{"compound": "copper protactinium sulfide (CuPaS3)", "space_group": "Cmcm, no. 63", "method": "r2SCAN", "conduction-band effective mass [m0]": 8.80}
{"compound": "francium europium silver fluoride (Fr2EuAgF6)", "space_group": "Fm-3m, no. 225", "method": "r2SCAN", "conduction-band effective mass [m0]": 13.00}
{"compound": "calcium molybdenum nitride (CaMoN2)", "space_group": "P63/mmc, no. 194", "method": "r2SCAN", "conduction-band effective mass [m0]": 0.54}
{"compound": "francium lutetium silver bromide (Fr2LuAgBr6)", "space_group": "Fm-3m, no. 225", "method": "r2SCAN+rVV10", "conduction-band effective mass [m0]": 0.29}
{"compound": "Pr2US5", "space_group": "Pnma", "method": "r2SCAN", "conduction-band effective mass [m0]": 0.80}
{"compound": "rubidium silver tin bromide (RbAgSn2Br6)", "space_group": "R3, no. 146", "method": "r2SCAN+rVV10", "conduction-band effective mass [m0]": 0.86}
{"compound": "calcium molybdenum oxide (CaMo2O4)", "space_group": "Cmcm, no. 63", "method": "r2SCAN+U", "conduction-band effective mass [m0]": 1.90}
{"compound": "C16H14BrCuN2O", "space_group": "P-1, no. 2", "method": "r2SCAN+rVV10", "conduction-band effective mass [m0]": 5.20}
{"compound": "MgSeO3", "space_group": "Pnma", "method": "r2SCAN", "conduction-band effective mass [m0]": 1.50}
{"compound": "La2WO6", "space_group": "Pbca", "method": "r2SCAN", "conduction-band effective mass [m0]": 2.20}
{"compound": "zinc tin trioxide", "space_group": "R-3c, no. 167", "method": "r2SCAN", "conduction-band effective mass [m0]": 0.22}
{"compound": "nickel(II) niobate", "space_group": "C2/m, no. 12", "method": "r2SCAN+U", "conduction-band effective mass [m0]": 1.50}
{"compound": "Bi2NiMnO6", "space_group": "C2/c", "method": "r2SCAN+U", "conduction-band effective mass [m0]": 0.65}
{"compound": "francium sodium molybdenum fluoride (Fr2NaMoF6)", "space_group": "Fm-3m, no. 225", "method": "r2SCAN+U", "conduction-band effective mass [m0]": 0.40}
{"compound": "Tl2Hg3F8", "space_group": "C2/m", "method": "r2SCAN", "conduction-band effective mass [m0]": 0.69}
{"compound": "Ba5(AsO4)3Cl", "space_group": "P63/m", "method": "r2SCAN", "conduction-band effective mass [m0]": 0.47}